DFT results

Calculations on PbSiO₃ (Cmcm) with PBE+D3(BJ) yield an enthalpy of formation of -1.9 eV/atom. Measurements on PbSiO3 (alamosite, P2/c) find a formation enthalpy of -273.83 kcal/mol.
Calculations on Sn₄SSe₂Te (C2/m) with RPBE (remark: doubtful: it includes the strain energy of another functional's geometry) yield an enthalpy of formation of -0.4 eV/atom.
Calculations on NdTiO₂S (P4/mmm) with MACE-MPA-0 (machine-learned potential) yield an enthalpy of formation of -2.6 eV/atom.
With DFT-PBE, we obtain for MgFeAs (Pnma) an enthalpy of formation of -0.3 eV/atom.
With LAK, we obtain for PbSrTi₂O₆ (P6̄m2) an enthalpy of formation of -2.8 eV/atom.
Calculations on Li₂PbSiO₄ (P3₁21) with revTPSS (remark: doubtful: it includes the strain energy of another functional's geometry) yield an enthalpy of formation of -2.2 eV/atom.
Calculations on WReS₂Te₂ (P6̄m2) with r2SCAN+D3(BJ) yield an enthalpy of formation of -0.2 eV/atom.
With revPBE, we obtain for Li4AgAlSn2 (C2/m) an enthalpy of formation of -0.2 eV/atom.
Calculations on Gd₄Zn₃Si₅ (P6̄m2) with PBE+U yield an enthalpy of formation of -0.6 eV/atom.
Calculations on Nb₂S₂SeTe (P3m1) with PBE+D3(BJ) yield an enthalpy of formation of -0.9 eV/atom.
With PBE+D3(BJ), we obtain for Pt₄S₅Se₃ (Pm) an enthalpy of formation of -0.4 eV/atom.
With DFT-r2SCAN, we obtain for TaSiC2 (Pm) an enthalpy of formation of 0.0 eV/atom.
With PET-MAD-S 1.6 (machine-learned potential), we obtain for NbSiC₂ (P3m1) (P3m1 order with 38% unlike pairs) an enthalpy of formation of 0.0 eV/atom.
With DFT (LDA), we obtain for Sc₂GeSiO₇ (C2/m) (C2/m order with 100% unlike pairs) (remark: doubtful: it includes the strain energy of another functional's geometry) an enthalpy of formation of -3.2 eV/atom.
Calculations on Zr2WMo3N6 (P3m1) with DFT-r2SCAN yield an enthalpy of formation of -0.8 eV/atom.
With PET-MAD-S 1.6 (machine-learned potential), we obtain for Bi₄TeSe₃ (R3̄m) an enthalpy of formation of -0.1 eV/atom.